Simulation summary

- ruthenium silicide RuSi (No. 221), suspended (111)-oriented film, 1.77 nm in thickness,, 21 atomic planes thick, silicon outermost on each side: RPBE on rescaled r²SCAN geometries (remark: this method missed its lab check on elements' work functions) WF 4.87 eV
- anatase TiO₂, aluminum at the titanium position neighboring nitrogen at the oxygen position (Al_Ti–N_O), most favourable atomic arrangement for each defect charge: HSE06 (remark: not checked against measurements) (+1/+4) level relative to the valence band maximum 2.28 eV, pressure coefficient of ε(+4/+1) − EV -18 meV/GPa, pressure coefficient of the (+4/+1) transition level relative to the conduction band, as depth below the CBM 17 meV/GPa
- amorphous indium gallium zinc oxide with an atomic ratio of In:Ga:Zn = 3:1:2, O atom (of a hydroxyl; neighbours In at 2.17 Å (which has 5 O), In at 2.29 Å (5 O), In at 2.38 Å (5 O); H at 0.972 Å; 0.97 Å from the defect) at an O vacancy holding two H (charge +2; as one H on metal and a hydroxyl; the missing O was bonded to 4 In; nearest metals In at 2.0 Å, In at 2.2 Å, In at 2.3 Å, In at 2.5 Å and Ga at 3.5 Å): LAK ΔSCF on r²SCAN geometries (remark: a learned potential made the glass; includes a lasting rearrangement of the glass; without the cell's charged background, about 0.2 eV higher per unit of positive charge) XPS chemical shift ΔEb of the O 1s level relative to its mean in the defect-free film 2.25 eV
- CoSi (P213), free-standing 1.75 nm thick (100) film, 32 atomic layers, both faces Co/Si-terminated and cut 1.32 Å above the next Co/Si layer: PBEsol on rescaled r²SCAN geometries (remark: this method missed its lab check on elements' work functions) WF 4.75 eV
- rearranged form of bare β-Si3N4(0001), after replacing 2 N by 3 O at 4.0 places per nm², reaction 2 N(surface) + 3/2 O2(g) → 3 O(surface) + N2(g), 1.50 nm² cell: rev-vdW-DF2//r²SCAN+rVV10 (remark: not checked against measurements; a rebuilt layer, which a real surface needn't reach; its edge-sharing tetrahedra may be unusually reactive) average reaction energy from zero to this coverage -10.69 eV
- bixbyite In2O3 (Ia-3), Ta on In's site, on the 24d site with 6 O neighbours at a mean 2.19 Å: r2SCAN Bader charge of the Ta atom in charge state +2 3.01 e
- clean (0001) facet of Ru, reaction Ru(PhEt)(Et-chd) → Ru(PhEt)* + Et-chd* (Ru(PhEt)(Et-chd) = (1-ethyl-1,4-cyclohexadiene)(ethylbenzene)ruthenium) at a full inhibitor layer of acetylacetone (enol) (bound by Hacac → C5H7O2* + ½ H2; 2.5 per nm²), less one molecule per cell,, 1.57 nm² supercell: rev-vdW-DF2//r²SCAN+rVV10 (remark: not checked against measurements; from a constrained structure, not a true saddle; the inhibitors move aside, over an unknown barrier) ΔE‡ relative to the separated reactants 1.73 eV, surface reaction barrier starting from the adsorbed state 2.75 eV, ΔETS, inhibited minus uninhibited surface, each at its best site 3.39 eV
- gas-phase ion-pair formation e⁻ + SiMe(vinyl) → SiMe⁺ + C2H3⁻ + e⁻: B2GP-PLYP-D3(BJ)//ωB97X-D3(BJ) (remark: not checked against measurements) thermodynamic threshold energy at 0 K 9.98 eV
- gallium antimonide GaSb, arsenic at the gallium position (As_Ga): DD-RSH-CAM (remark: a further charge may be stable; a charge may not be stable) highest stable charge q 2 e
- amorphous Al₂O₃ film surface with an areal OH density of 7.2/nm², reaction WF6 → WF5* + F* at a full inhibitor layer of bis(dimethylamino)dimethylsilane (bound by SiMe2(NMe2)2 + H* → SiC4H12N* + C2H7N; 1.8 per nm²), less one molecule per cell,, 1.11 nm² supercell: r²SCAN+rVV10 (remark: not checked against measurements; one patch of a glass that a learned potential made; other bonds change too; the slab has a lower form; the top may be a constrained point on the way into the layer) ΔE‡ relative to the separated reactants -0.30 eV, ΔETS, inhibited minus uninhibited surface, each at its best site 1.16 eV
- pristine TiN(100), C atom (bonded to 3 H and Al) of intact adsorbed AlMe3, surface coverage 0.86 nm⁻²: r²SCAN on r²SCAN+rVV10 geometries (remark: the hole is probably overscreened in this small cell) final-state Bader charge of C, including the core-hole charge -1.39 e, adsorbate's uptake of Bader electrons in response to core ionisation (overstates the charge transfer) 0.40
- HI* on Si-terminated Mo₃Si(110): rev-vdW-DF2 (remark: some starts fell apart, so it may be short-lived) shortest I-Mo distance (adsorbate I, surface Mo) 2.91 angstrom, d(I–H) in the adsorbate 1.66 angstrom
- intermetallic Au₅Sn (No. 155), r2SCAN-relaxed structure: r²SCAN + SOC + Boltzmann transport with a constant relaxation time (remark: the same calculation in r2SCAN missed its lab check on Hall coefficients for a constant mean free path; the mean Hall coefficient's sign depends on the scattering that is assumed) initial slope dρ_H/dB of the ordinary Hall resistivity for B ∥ a at 295 K (negative if electron-like) -0.667 ×10⁻¹⁰ m³/C, initial slope dρ_H/dB of the ordinary Hall resistivity at 295 K for B ∥ c (negative if electron-like) 0.899 ×10⁻¹⁰ m³/C, orientation-averaged normal Hall coefficient at 295 K (low field, negative for n-type conduction) -0.145 ×10⁻¹⁰ m³/C
- p(2×2)-reconstructed Si(100) slab (initially adsorbate-free, tilted dimers) with HCl added at an areal density of 5.1 nm⁻², recoil ejection of Cl from the surface, single trajectory, topmost Cl bonded to 1 surface Si atom and given 5.14 eV of kinetic energy along the outward normal, 1.18 nm² supercell, T = 0 K: r²SCAN molecular dynamics peak retarding force on the recoiling chlorine atom 2.75 eV/Å, chlorine height increase Δh at peak force 0.60 angstrom, off-normal flight angle at the point of Cl escape 10 degrees, lateral kinetic energy of the Cl atom as it clears the surface 0.02 eV, substrate kinetic energy as the chlorine atom escapes from the surface 0.30 eV, maximum substrate atom displacement at the moment of Cl escape 1.72 angstrom
- gaseous C2F, name: fluoroethynyl radical: binary-encounter-Bethe (BEB) theory on Hartree-Fock orbitals with an ωB97M-V threshold maximum total electron-impact ionization cross section 4.21 Å²
- oxidation of the Ge–Ge bond in the germanium cluster model Ge(GeH₃)F₂–GeH₃ by HO₂⁻ in aqueous solution, 3 extra explicit H2O, [etchant] = 1 M, multistep oxidation pathway: ωB97M-V/C-PCM//B3LYP-D4 (remark: this method missed its lab check; probably too high, as this functional overestimates saddles with a long O-O bond; ωB97M-V's barriers for Ge and SiGe are far above those from measured etch rates) overall free-energy barrier ΔG‡ (25 °C, largest climb from the reactants or any earlier minimum, even an off-pathway one) 97.2 kJ/mol, log10 of the Eyring rate constant per bond (s⁻¹) at 25 °C and 1 M etchant -4.2
- bare W(110), butylsilane adsorbed, 1.13 nm² cell: rev-vdW-DF2//r²SCAN+rVV10 (remark: this method missed its lab check on desorption) adsorption energy of the intact molecule, negative when bound -3.04 eV
- Cu (No. 225), suspended (100)-oriented film, 0.18 nm in thickness,, conduction along [001] at 300 K, thickness of 1 atomic plane: r2SCAN (remark: not checked against measurements) G_ball/W 3.17 G₀/nm, area-specific ballistic conductance G_bal/A 1.37 ×10¹⁵ S/m², conductance per unit cross section relative to bulk in the ballistic limit 1.24, fraction of bulk conductivity at the same constant scattering time 1.32
- Cl at the Σ3 symmetric tilt boundary with (111) boundary plane and [11̄0] tilt axis in fcc Ir, solute coverage of one atom per 0.77 nm²: r2SCAN (remark: not checked against measurements) E(solute at its as-cleaved free-surface site) − E(solute on a substitutional site in bulk Ir) -4.88 eV
- tetragonal perovskite BaTiO₃, copper interstitial (Cuᵢ): DD-RSH-CAM (remark: the perfect host is probably unstable at 0 K) nearest-neighbour Cu–O distance, charge state +3 1.80 angstrom, nearest-neighbour Cu–O distance, charge state +2 1.91 angstrom, nearest-neighbour Cu–O distance, charge state +1 2.04 angstrom
- reaction PtCl₃⁺(g) → PtCl₂⁺(g) + Cl(g): ωB97M-V//ωB97X-D3(BJ) (remark: not checked against measurements) dissociation energy D_0 2.29 eV
- dissociative electron capture by gaseous SiOCl(OH) to give SiO(OH)⁻ and atomic chlorine: r²SCAN-D4//ωB97X-D3(BJ) (remark: not checked against measurements) thermodynamic threshold energy at 0 K 2.09 eV
- Ge dangling bond back-bonded to two Ge and one O near the SiO₂/Ge(001) interface, 0.6 Å into the Ge from interface 1, total charge 0, reaction: Ge• + H2O → Ge-OH + H: r2SCAN (remark: one path at one site in one model; the bonds that change differ from those named; the released atom ends up bonded, not free; not checked against measurements) reverse barrier 0.26 eV
- the reaction Rh(CH2CHCH2)2* + O* → Rh(CH2CHCH2)(CH2CHCH)* + OH* on Rh(111): rev-vdW-DF2 (remark: this method puts whole depositions too far uphill) reaction energy at infinite separation of the adsorbed species -0.21 eV
- AlAs (F-43m), coherent twin boundary on (111), a rotation twin, under 2% compressive biaxial strain in the plane: r2SCAN (remark: not checked against measurements) planar fault energy 6.8 mJ/m²
- low-density a-InGaZnO₄ (ρ = 5.24 g/cm³), Zn atom (bonded to 4 O at 1.89 to 2.14 Å), melt-quench model no. 6, without defects: r2SCAN (remark: such values missed their lab check; a learned potential made the glass) zinc-67 quadrupolar coupling C_Q 26.3 MHz, EFG asymmetry parameter η 0.78
- AP-stacked bilayer PtS₂ along the sliding path from AbC AcB to AbC BaC, biaxial strain ε = -4%, site order: bottom to top, uppercase = anion: r²SCAN+rVV10 (remark: not checked against measurements) critical shear stress for interlayer sliding 425 MPa, C11 (2D, monolayer) 104.6 N/m, C12 (2D, monolayer) 36.3 N/m
- niobium boride Nb₅B₆ (No. 65), r2SCAN-relaxed structure, a < c < b: r²SCAN + Boltzmann transport with a constant mean free path (remark: not checked against measurements) three-axis average of the transverse orbital MR at a field-mean free path product of 100 T nm 2.2 %, three-axis average of the transverse orbital MR at a field-mean free path product of 1000 T nm 53 %, orbital LMR at B × MFP = 100 T nm (mean of three axes) 0.91 %, orbital LMR at B × MFP = 1000 T nm (mean of three axes) 15 %
- gas-phase reaction H2O + SiF(OSiH3)3 → HF + Si(OH)(OSiH3)3, second reactant: a molecular model of a fluoride; surface modeled: silica: ωB97M-V//ωB97X-D3(BJ) (remark: not checked against measurements) 298 K reaction enthalpy 38.9 kJ/mol, Gibbs free energy of reaction at 100 °C and 1 bar 35.7 kJ/mol, Gibbs free energy of reaction at 200 °C and 1 bar 35.0 kJ/mol, Gibbs free energy of reaction at 300 °C and 1 bar 34.2 kJ/mol, Gibbs free energy of reaction at 400 °C and 1 bar 33.3 kJ/mol
- gaseous OsI3, name: osmium triiodide: binary-encounter-Bethe (BEB) theory on Hartree-Fock orbitals with an ωB97M-V threshold (remark: not checked against measurements; Hartree-Fock's electronic state may differ from DFT's) total electron-impact ionization cross section at 10 eV 0.195 Å², total electron-impact ionization cross section at 12 eV 1.69 Å², total electron-impact ionization cross section at 15 eV 5.28 Å², total electron-impact ionization cross section at 20 eV 10.4 Å², total electron-impact ionization cross section at 30 eV 16.0 Å², total electron-impact ionization cross section at 50 eV 19.5 Å²
- chlorinated monoclinic HfO2(-111), with 2.3 terminal Cl and 6.9 bridging Cl per nm², reaction Cl* + BuSH → SBu* + HCl (BuSH = butanethiol), 1.31 nm² cell: optB88-vdW//r²SCAN+rVV10 (remark: not checked against measurements; includes the strain of a crowded layer) energy of the adsorbed products relative to the separated reactants 0.01 eV, ΔEr for non-interacting reactants going to non-interacting products 0.39 eV, product desorption energy 0.38 eV
- uncovered (110) face of molybdenum, C atom (in C2H6N; bonded to 3 H and N; one of 2 alike) of reacted Ta(NMe2)5 (split into C8H24N4Ta (on Mo) and C2H6N (on Mo)), surface coverage 0.89 nm⁻²: RPBE ΔSCF on r²SCAN+rVV10 geometries (remark: not checked against measurements; other products may be lower) C 1s CLS vs. C bonded to 3 H and N in gaseous pentakis(dimethylamido)tantalum(V), aligned to the vacuum level by adding the adsorbate-free slab's work function -0.70 eV